DFT results

Crystal  Space group  Case  Functional  Remark  Result  lab value
Al₃Pt₅  No. 65  -  EAM (force field)  doubtful: it relaxed to a cell whose proportions differ from the given one's by over 8%; without LO-TO splitting  highest Γ-point phonon frequency 299 cm-1  -
BCl3  P63/m  at 2 GPa  HSE06+BSE  -  ground-state direct-exciton binding energy 2.886 eV; lowest bright exciton energy 5.009 eV; real part of the complex refractive index at 589 nm with excitonic effects 1.835  -
YSI  No. 166  -  r²SCAN+D3(BJ)  -  unit-cell edge length a 4.448 Å; lattice constant c 32.83 Å; density 4.391 g/cm³; average nearest-neighbor distance ⟨dNN⟩ 2.868 Å  YSI (hexagonal): density 4.03 g/cm³ (X-ray density)
Na₂GeBr₂Cl₂  No. 65  +3% [010] uniaxial strain  PBEsol  -  atomic volume 27 Å³ per atom  -
Na2InRhCl6  R3  -  PET-OMat-S+D3(BJ) (machine-learned potential)  -  bulk modulus 18 GPa  -
barium thioaluminate  No. 40  -  PBEsol  -  calculated band gap 3.3 eV  BaAl2S4 (cubic, Pa-3): band gap 4.1 eV
Co₂CuAgO₄  No. 187  at the lattice parameters of AgCuFe₂O₄  HSE03  -  calculated minimum direct band gap 2.734 eV  -
La₂BaSe₃  No. 164  -  r2SCAN  without LO-TO splitting  highest Γ-point phonon frequency 178 cm-1  -
Nb6BiSb  Pm-3  -  SCAN  -  atomic volume 19 Å³ per atom  -
Sn₂InNi₃  No. 191  +3% (0001) biaxial strain, out-of-plane dimension fixed  HSE06  -  minimum optical phonon frequency ω_min at the Γ point (imaginary modes negative) 82.48 cm-1  -
CsFrBr₂Cl₂  No. 2  -  HSE06  -  atomic volume 45 Å³ per atom  -
PtSnS₄  No. 164  +3% [11̄00] uniaxial strain  PET-OMat-S+D3(BJ) (machine-learned potential)  -  atomic volume 20 Å³ per atom  -
SnCGeSi5  Pmm2  +6.75% shear strain between [001] and [010]  HSE06  -  calculated band gap 0.0 eV  -
BiCu₂LiS₄  No. 121  biaxially strained by -1.5% in the (001) plane  r²SCAN+SOC  -  density of states within about 0.2 eV of the Fermi energy 0.434 states/eV per atom; strain energy 1.831 meV per atom; direction-averaged in-plane stress σip (positive for tension) -0.830 GPa  -
Zn₂MgSrF₈  No. 65  biaxially strained by +2.4% in the (001) plane  PET-MAD-S 1.6 (machine-learned potential)  -  strain energy 6.478 meV per atom; direction-averaged in-plane stress σip (positive for tension) 3.216 GPa  -
MoCs₂OF₅  No. 107  -3.6% (001) biaxial strain, out-of-plane dimension fixed  PBEsol0  without LO-TO splitting  highest Γ-point phonon frequency 998 cm-1  -
Ba2CdB2O6  C2/m  -  r2SCAN  -  minimum optical phonon frequency ω_min at the Γ point (imaginary modes negative) 84.37 cm-1; direction-averaged optical dielectric constant 3.364; isotropically averaged refractive index n(λ → ∞) 1.834  -
V₂Ti₄CN₅  No. 156  -  PBEsol  -  bulk modulus 302 GPa  -
tin  No. 63  -  revTPSS  -  density of states within about 0.4 eV of the Fermi energy 0.076 states/eV per atom  -
Cu₄Ti₃  No. 139  +0.5% [001] uniaxial strain  r2SCAN  without LO-TO splitting  highest Γ-point phonon frequency 321 cm-1  -
AlCuTi₂  No. 38  -  rev-vdW-DF2  -  density of states within about 0.2 eV of the Fermi energy 1.251 states/eV per atom; mean Fermi velocity ⟨vF⟩ 1.895 10⁵ m/s  -
GaInAl₂NSb₃  No. 38  -  HSE06  -  E_form -0.1 eV per atom  -
PtRuMoTi  No. 47  -  LDA  -  calculated band gap 0.0 eV  -
Pt₃YB  No. 99  -  PBEsol  -  electrical resistivity at 300 K 10 uOhm cm  -